Simulation summary

[HSE06] Pd8Al7Ga (I4/mmm), close pair: N(E) within ~0.4 eV of E_F = 0.282 states/eV per atom